{"formula": "AlB4O6N", "sg": "P6_3mc, no. 186", "xc": "r²SCAN", "cell volume per atom [Å3/atom]": 7.5}